Simulation summary

## TiZnSi [P4/nmm]
r²SCAN results
density: 5.39 g cm⁻³
ΔE vs. competing phases: 113 meV atom⁻¹
cohesive energy: 4.03 eV per atom
DOS at EF: 0.32 per eV per atom

## AlCr3N4 [Pm-3m]
r²SCAN results
electron DOS mass: 0.97 mₑ
electron effective mass in the lightest direction: 0.28 mₑ
heaviest principal electron mass: 0.28 mₑ
energy separation to the next conduction band at the CBM: 0.00 eV
m*_DOS,h: 1.92 mₑ
mh* along the lightest direction: 0.96 mₑ

## NaGeTaO5 [C2/c]
a calculation of effective masses (r²SCAN on HSE06's structure, without spin-orbit coupling) results
⟨mh*⟩: 5.35 mₑ
electron DOS mass: 0.81 mₑ
electron effective mass in the lightest direction: 0.59 mₑ
heaviest principal electron mass: 1.19 mₑ
energy separation to the next conduction band at the CBM: 0.55 eV
m*_DOS,h: 9.79 mₑ

## LuCu4Ga [F-43m]
r²SCAN results
magnetization M: 0.0 μB per atom

## Li3Pt3H4 [Pmmm]
r²SCAN results
electron-phonon resistivity at 300 K along the direction of highest conductivity: 1.79 uOhm cm
resistivity anisotropy ρ_max/ρ_min: 5.36
electrical resistivity due to phonon scattering at 77 K, calculated with Ziman's formula and the r2SCAN functional: 0.36 uOhm cm
temperature coefficient of the phonon-limited resistivity at 300 K in r2SCAN: 0.53 % per K
Drude relaxation time at 300 K (r2SCAN): 24.6 fs
r2SCAN plasma frequency: 7.69 eV

## RbBi(IO3)4 [Cc]
r²SCAN+rVV10 results
magnetization M: 0.0 μB per atom

## KP2N3F2 [P321]
r²SCAN results
calculated Eg: 5.3 eV

## CaAlSi [P-6m2]
r²SCAN results
magnetization M: 0.0 μB per atom

## CaCd2As2 [P-3m1]
r²SCAN+rVV10 results
formation energy: -0.7 eV per atom

## BaSnSbH [R3m], element: Ba
a learned potential, harmonic, on a structure that the potential relaxed and DFT didn't results
MLIP-predicted lowest ω_opt(Γ) (< 0 if imaginary): 75 1/cm
maximum phonon frequency at Γ from a machine-learned interatomic potential (no NAC): 831 1/cm
MLIP-predicted frequency of the softest cell-doubling mode (negative for an unstable mode): 45 1/cm
largest imaginary phonon frequency from a machine-learning potential (given as negative, 0 if none): 0 1/cm
highest phonon frequency from a machine-learned interatomic potential: 897 1/cm
average phonon frequency from a machine-learning interatomic potential: 250 1/cm

## Ge7Se6Br2 [R3m]
r²SCAN+rVV10 results
density: 4.78 g cm⁻³
cohesive energy: 3.33 eV per atom

## LuGaI [P-3m1]
r²SCAN+rVV10 results
formation energy: -1.1 eV per atom

## CsK2Au3Sb2 [R-3m]
r²SCAN+rVV10 results
formation energy: -0.5 eV per atom

## DyNbN2 [P63/mmc]
r²SCAN results
formation energy: -1.7 eV per atom

## CsRb3PtH4 [I4mm]
r²SCAN+rVV10 results
density: 4.30 g cm⁻³
ΔE vs. competing phases: 48 meV atom⁻¹
cohesive energy: 2.40 eV per atom

## IrBr2F2 [Cmmm]
r²SCAN results
smallest principal plasma frequency ħω_p: 2.01 eV
α_sol (flat surface): 74 %
plasmonic quality factor −ε1/ε2 at 633 nm: 0.00
reflectance at 633 nm: 22 %
light transmittance τv of a layer of thickness 10 nm under daylight illumination: 75 %

## HfSeCl2 [Immm]
HSE results
calculated minimum direct band gap: 0.74 eV

## LiSr2ReN4 [P21/m]
HSE results
calculated minimum direct band gap: 2.86 eV

## Bi(OH)S [P21]
HSE results
calculated minimum direct band gap: 2.42 eV

## CaMgHf2N4 [R-3m]
DD-r²SCANH with spin-orbit coupling results
excess of the smallest direct bandgap over the fundamental bandgap at the DD-r2SCANH level: 0.96 eV

## BeTa2Se2 [P-3m1]
optB86b-vdW results
magnetization M: 0.0 μB per atom

## Sr3MgPt2 [P21/m]
r²SCAN+rVV10 results
density: 6.92 g cm⁻³
ΔE vs. competing phases: 26 meV atom⁻¹
cohesive energy: 4.01 eV per atom
DOS at EF: 0.31 per eV per atom

## SbSCl [Pna21]
r²SCAN+D4 results
magnetization M: 0.0 μB per atom

## KSrP [P4/nmm]
r²SCAN+rVV10 results
formation energy: -0.9 eV per atom

## LaRh2Si [Cmcm]
r²SCAN, from the Fermi surface results
mean intraband plasma frequency: 3.21 eV

## LiMg4Au5Ge5 [P63mc]
r²SCAN results
volume per atom: 19 Å^3/atom

## Ba2Pt [R-3m]
GGA-PBEsol results
phonon-limited temperature coefficient of resistivity α (300 K): 0.34 % per K

## AuCu3-type ScGa3
GGA-PBEsol results
ωln: 16.9 meV
λL (clean limit): 35 nm
superconducting coherence length in the clean limit: 441 nm
superconducting gap variation over the Fermi surface: 13 %
twice the first moment of the Eliashberg function α²F(ω): 218 meV²

## RbC3 [P-3m1]
GGA-PBEsol results
electron-phonon resistivity at 300 K along the direction of highest conductivity: 8.73 uOhm cm
resistivity anisotropy ρ_max/ρ_min: 34.13
ρ(300 K) for 8 nm × 8 nm wire: 17.9 uOhm cm

## Cu3TeS3Cl [R3m]
HSE results
formation energy: -0.3 eV per atom

## YbPtSn [P-62m]
r²SCAN results
volume per atom: 22 Å^3/atom

## LiSiBO4 [I-4]
HSE results
calculated Eg: 8.6 eV